First-principles data

LDA predicts that WC-type NbN [P-6m2] (remark: doubtful: it includes the strain energy of another functional's geometry) has an energy relative to the rock-salt phase of -200.5 meV per atom. PBEsol gives orthorhombic tungsten molybdenum chromium carbide (W<sub>2</sub>MoCrC<sub>4</sub>) [Pmm2] (ε<sub>biax</sub> = -1% in the (001) plane) a unit-cell parameter a of 2.833 Å, a unit-cell parameter b of 5.494 Å, a lattice parameter c of 4.963 Å, a volumetric mass density of 12.12 g/cm3, a mean nearest-neighbour (NN) spacing of 2.119 Å and a d<sub>min</sub>(Cr–first shell) of 2.093 Å. WC predicts that orthorhombic TiMoGeSi<sub>3</sub> [Amm2] has a DOS near E<sub>F</sub> (about ±0.2 eV) of 0.423 states/eV per atom. PBE+D3(BJ) predicts that hexagonal tungsten sulfide (WS<sub>2</sub>) [P6<sub>3</sub>/mmc] (+1% (0001) biaxial strain, out-of-plane dimension fixed) has a calculated minimum direct energy gap of 1.705 eV. In the lab, unstrained WS2 (P63/mmc) shows a smallest direct gap of 1.98 eV (300 K, A exciton transition energy, exciton binding not added). PBEsol predicts that antifluorite Rb<sub>2</sub>S [Fm-3m] (ε<sub>biax</sub> = -3% in the (001) plane) (remark: without LO-TO splitting) has a top zone-centre optical mode of 167 cm-1. r2SCAN predicts that monoclinic thallium chromium vanadium oxide (Tl<sub>2</sub>CrV<sub>3</sub>O<sub>8</sub>) [C2/m] has a maximum atom-resolved spin moment of 2.950 μB. LDA predicts that orthorhombic Fe-Ni compound Fe<sub>5</sub>Ni<sub>3</sub> [C222] has a calculated band-gap energy of 0.00 eV. LDA (VWN) predicts that trigonal Ag-Au-Sn compound Ag<sub>2</sub>AuSn [P3m1] (under 8 GPa) has a DOS near E<sub>F</sub> (about ±0.4 eV) of 0.304 states/eV per atom.